At the DFT-PBEsol level, Mn6WMo2Si3 (C2/m, No. 12) shows a DOS near EF (about ±0.4 eV) of 0.575 states/eV per atom, a shear modulus (VRH average) of 133.4 GPa, an E_VRH of 345.8 GPa, a highest Γ-point phonon frequency of the simulation cell of 355.1 cm⁻¹, an excess enthalpy over a mechanical mixture of P4/mmm WMn2Si and P4/mmm MoMn2Si of 0.231 meV per atom and a Poisson's ratio (Hill) of 0.296.
At the HSE12s level, a Pd dopant on a Ru site in Ga3Ru2Ca (Cmcm, No. 63) (1-in-8 replacement) shows a DOS near EF (about ±0.4 eV) of 0.392 states/eV per atom.
According to DFT-PBEsol, Sc3YC2S2 (P3m1, No. 156) has a K0 of 128 GPa.
At the DFT-PBEsol level, Mg2Ge2SbAs2P (C2) shows a K0 of 56 GPa.
At the DFT (LDA) level, Ag25Ge2 (I4/mmm, No. 139) (middle dopant pair) (remark: doubtful) shows a DOS near EF (about ±0.4 eV) of 0.271 states/eV per atom.
According to DFT-PBEsol, Cu4Ag3 (R-3m, No. 166) (remark: without LO-TO splitting) has a top zone-centre optical mode of 251 cm⁻¹.
At the vdW-DF3-opt2 level, the (1 0 1) facet of Au3Zr2Mg (P4/mmm, No. 123) (11.9 Å thick film) shows a DOS near EF (about ±0.2 eV) of 0.842 states/eV per atom.
According to optB88-vdW, the (11-20) facet of GaInPdBa (R3m, No. 160) (6.7 Å thick film) (remark: doubtful: it includes the strain energy of another functional's geometry) has a specific surface energy of 0.8 J/m2.
At the PET-OMAD-S (machine-learned potential) level, the (11-20) facet of Au2InSb (R-3m, No. 166) (6.3 Å thick film) (remark: doubtful: the cell's symmetry or starting geometry may have kept it from a lower structure) shows a specific surface energy of 0.7 J/m2.
At the r²SCAN+rVV10 level, CoNi6Cu (P4/mmm) shows a DOS near EF (about ±0.4 eV) of 0.980 states/eV per atom, a spin polarization P close to the Fermi level of -70.23 % and a largest atomic spin magnetic moment of 2.054 μB.
According to DFT-r2SCAN, Li substituting for Si in thortveitite (Sc2Si2O7) (C2/m) (1 in 6) has a lattice parameter along the a axis of 6.523 Å, a unit-cell parameter b of 8.652 Å, a lattice constant c of 4.714 Å, an average distance from the dopant site to its 4 nearest neighbors of 1.888 Å and a volume change per atom of 1.690 %.
At the SevenNet-l3i5 (machine-learned potential) level, Cd at a substitutional site in γ-elemental iron (1-in-27 replacement) shows a substitution energy E_sub of 1.4 eV.
At the DFT-r2SCAN level, La3Rh2PtSn3 (P-62m) shows a DOS near EF (about ±0.2 eV) of 0.550 states/eV per atom.
At the HSEsol level, the (1 0 0) facet of Pd7V (I4/mmm, No. 139) (7.7 Å thick film) shows an E_vac − EF of 5.0 eV.
According to DFT-r2SCAN, a Pb dopant on an Al site (8-fold site) in Al3Co2Ti (P4/mmm, No. 123) (1-in-12 replacement) has a lattice parameter along the a axis of 2.841 Å, a lattice constant c of 9.882 Å, an average distance from the dopant site to its 8 nearest neighbors of 2.562 Å and a volume change per atom of 3.743 %.
According to BLYP, HfMoSi (P-62m) (remark: doubtful: it includes the strain energy of another functional's geometry) has a ΔHf of -0.4 eV/atom.
At the HSE06+D3(BJ) level, a sheet of SnAsSe3 (R3m, No. 160) (2-layer) shows a calculated band-gap energy of 0.0 eV.
At the DFT-PBEsol level, Ni3Co4Ru (Pmm2, No. 25) shows a lattice parameter along the a axis of 2.489 Å, a unit-cell parameter b of 3.497 Å, a lattice constant c of 9.884 Å, a mass per unit volume of 9.898 g/cc, a nearest-neighbor distance averaged over all atoms of 2.435 Å and a shortest interatomic distance of 2.407 Å.
At the DFT-HSE06 level, YB2C2 (I4/mcm, No. 140) shows a DOS near EF (about ±0.2 eV) of 0.139 states/eV per atom.
At the vdW-DF2 level, Zn substituting for In in In2CuMnS4 (I-42m) (1 in 8) shows a largest atomic spin magnetic moment of 4.324 μB.
At the r²SCAN+rVV10 level, the (110) surface of TiNbV (P4/nmm) (8.9 Å film) shows an E_vac − EF of 4.7 eV.
At the DFT-PBEsol level, the (0 1 0) facet of Co2CuSrF8 (Cmmm, No. 65) (10.8 Å thick film) (remark: doubtful: the cell isn't fully relaxed) shows a largest atomic spin magnetic moment of 2.763 μB.
According to DFT-r2SCAN, an Ir dopant on a Co site (site 2 of 4) in Co8MoNb2Ta (P3m1, No. 156) (1-in-24 replacement) (remark: doubtful: it includes the strain energy of another functional's geometry) has a substitution energy E_sub of -0.5 eV.
At the MS1 level, a Te dopant on a Se site (site 1 of 4) in TaZr2TiSe8 (C2/m, No. 12) (1-in-16 replacement) shows a DOS near EF (about ±0.4 eV) of 0.336 states/eV per atom.